DFT-LDA gives GeSi2N4 in P21/m, monoclinic a calculated band gap of 3.5 eV.